DFT results

We ran r2SCAN on HSE06 geometries on the point defect W_Hf in m-hafnium oxide (charge +1, spin 1/2, about C1 symmetry, nucleus: W with 7 O at 1.91 to 2.21 Å, part of the defect and with the most spin) (remark: transition-metal guests' couplings missed their lab check; the orbital term is left out, and may be large; the isotropic part lacks core polarization; in a test radical the isotropic part was over 25% off the all-electron value) and found that its axial ¹⁸³W hyperfine coupling b (A∥ = a + 2b) is 33.7 MHz.

When the etch step (*Si)3Si• + Cl2(g) → (*Si)3SiCl + Cl(g) (the dangling bond taking Cl from Cl2) on Si(111) surface with each topmost Si atom bonded to one H atom (lateral cell size: 1.15 nm²) is calculated with r2SCAN+rVV10 (remark: this method missed its lab check on barriers; no saddle was found; semilocal DFT tends to lower or remove radicals' barriers; the barrier from the intact adsorbed state is unknown), the activation barrier (from the start of the path) is 0.00 eV.

When a Cl atom (in CH3AlCl; bonded to Al; accepting an H bond from O) of the adsorbed product of the step O-H* + AlMe2Cl → O-AlMeCl* + CH4 on hydroxylated α-Al2O3(0001), with 15.3 bridging OH per nm² (coverage 0.73 per nm²) is calculated with HSE06 ΔSCF on r2SCAN+rVV10 geometries (remark: not checked against measurements; the product may have lower forms), the core-level Cl 2p3/2 binding-energy shift (relative to Cl bonded to Al in gaseous AlMe2Cl) is -3.36 eV.

We ran RPBE + transition-state theory with r2SCAN vibrations on the Si adatom on the Si-terminated (101) surface of ThSi₂-type LaSi₂ (top atoms rearranged into the most stable geometry found in the bulk-terminated surface cell) (remark: the same calculation in r2SCAN missed its lab check on pure metals' adatoms; a lower path may exist) and found that its log10 of the defect's own diffusion coefficient in cm²/s at 300 °C (across [010]) is -9.6, its log10 of the surface mass-transport diffusivity δD in cm³/s at 100 °C (across [010], stoichiometric crystal) is -24.8, its log10 of the surface mass-transport diffusivity δD in cm³/s at 300 °C (across [010], stoichiometric crystal) is -19.1 and its log10 of the surface mass-transport diffusivity δD in cm³/s at 400 °C (across [010], stoichiometric crystal) is -17.5.

When the reaction Ta(N(CH3)2)5* → Ta(CH3NCH2)(N(CH3)2)4* + H* on N-terminated ε-TaN(10-11) is calculated with r2SCAN+rVV10//rev-vdW-DF2 (remark: the same calculation in rev-vdW-DF2 missed its lab check), the activation barrier from the adsorbed reactant is 0.32 eV and the energy of the transition state relative to the gas-phase reactant is -2.86 eV.

When the second transition state of F⁻ attack on the HfO₂ model cluster Hf(OH)₃-OHf(OH)₃ in aqueous solution (Hf–O cleavage pathway) (1 further explicit water, etchant at 1 mol/L, a path on which the metal first binds the new group; at this point: H transfer) is calculated with B3LYP-D4/C-PCM, the Hf-O distance (bond to the leaving group) is 2.061 Å and the magnitude of the imaginary frequency is 1294 cm-1.

When Ta(NMe2)5 adsorbed on bare Mo(110) (coverage 0.89 per nm², reacted: split into TaC8H24N4 (on Mo) and C2H6N (on Mo), 1 Ta-N bond opened) is calculated with r2SCAN+rVV10 (remark: this method missed its lab check; other products may be lower), the reactive adsorption energy from the gas (negative if exothermic) is -3.11 eV.

When the Si_Hf–C_O complex in HZO (space group Pc) (polar orthorhombic phase, alternating Hf/Zr (001) layers, charge state -2, O site coordinated by 2 Hf (2.13–2.25 Å) and 2 Zr (2.13–2.26 Å)) is calculated with r2SCAN (remark: such values missed their lab check), the initial-state O 1s binding-energy shift from the perfect crystal (one atom 1.9 Å from the defect's centre) is 0.02 eV, the initial-state O 1s binding-energy shift from the perfect crystal (one atom 2.3 Å from the defect's centre) is 0.15 eV, the initial-state O 1s binding-energy shift from the perfect crystal (one atom 2.4 Å from the defect's centre) is 0.23 eV, the initial-state O 1s binding-energy shift from the perfect crystal (one atom 2.6 Å from the defect's centre) is -0.87 eV, the initial-state O 1s binding-energy shift from the perfect crystal (one atom 2.8 Å from the defect's centre) is -0.90 eV and the initial-state O 1s binding-energy shift from the perfect crystal (one atom 3.0 Å from the defect's centre) is -0.85 eV.

We ran B2GP-PLYP-D3(BJ)//ωB97X-D3(BJ) on the gas-phase dissociative ionization e⁻ + MoCl5(SMe) → MoCl4(SMe) + Cl⁺ + 2 e⁻ (remark: not checked against measurements) and found that its thermochemical threshold energy at 0 K is 13.93 eV.

When the second intermediate in the aqueous cleavage of the Si-N bond of Si(NH2)F2-N(SiH3)2 (a cluster model of silicon nitride) by HF with H3O⁺ (3 further explicit waters, etchant at 1 mol/L, its parts already together, associative path; at this point: adduct) is calculated with ωB97M-V/SMD//B3LYP-D4, the Si-N Wiberg bond order (bond to the leaving group) is 0.65, the intrinsic atomic orbital charge on the central Si is 1.89 e, the intrinsic atomic orbital charge on the leaving N is -1.33 e and the Si-O Wiberg bond order (new bond) is 0.37.

We ran r2SCAN on r2SCAN+rVV10 geometries on a surface Ir atom (bonded to 9 Ir, and to W of the adsorbate; level with the adsorbate-free surface's top heavy atom; one of 3 alike) beside the adsorbed product of the step W(CO)5* → W(CO)4* + CO* (earlier: W(CO)6 dissociates at its bond to CO) on uncovered (111) face of iridium (adsorbed at a surface density of 0.98 × 10¹⁴ per cm²) (remark: the product may have lower forms) and found that its Bader charge of Ir (ground state) is -0.20 e, its Bader charge of Ir (with the core hole, counting its charge) is -0.35 e and its range of the initial-state Ir 4f7/2 shifts over the like atoms (highest less lowest) is 0.15 eV.

We ran B2GP-PLYP-D3(BJ)//ωB97X-D3(BJ) on the gas-phase ion-pair formation e⁻ + Ni(CO)3(py) → Ni(CO)2(py)⁻ + CO⁺ + e⁻ (py: pyridine) (remark: not checked against measurements) and found that its thermochemical threshold energy at 0 K is 14.98 eV.

When H interstitial defect in amorphous InGaZnO₄, cooling rate = 270 K/ps (168-atom supercell, sample 8) is calculated with r2SCAN + transition-state theory (remark: a learned potential made the glass; the activation energy is too high, to judge by measurements), the log10 of the defect's diffusivity in cm²/s (at 100 °C, Fermi level at the conduction band minimum, with trapping at charge -1) is -16.2, the log10 of the defect's diffusivity in cm²/s (at 200 °C, Fermi level at the conduction band minimum, with trapping at charge -1) is -13.3, the log10 of the defect's diffusivity in cm²/s (at 300 °C, Fermi level at the conduction band minimum, with trapping at charge -1) is -11.4 and the log10 of the defect's diffusivity in cm²/s (at 400 °C, Fermi level at the conduction band minimum, with trapping at charge -1) is -10.0.

When the gas-phase dissociation HfF4(NHMe2)⁺ (in loosely held pieces) → HfF4 + HNMe2⁺ is calculated with ωB97M-V//ωB97X-D3(BJ) (remark: not checked against measurements), the dissociation energy at 0 K is 0.39 eV.

We ran RPBE on the Σ7 (321)[-111] symmetric tilt grain boundary in bcc Nb (remark: the same calculation in r2SCAN missed its lab check) and found that its grain boundary energy is 0.975 J/m².

When the gas-phase dissociation (SiMe2OMe)2O⁻ (in loosely held pieces) → CH3Si(O)(CH3)OSi(CH3)2OCH3⁻ + CH3 (parent molecule: 1,3-dimethoxytetramethyldisiloxane) is calculated with ωB97M-V//ωB97X-D3(BJ) (remark: not checked against measurements; the ion is at best metastable), the dissociation energy at 0 K is 0.19 eV.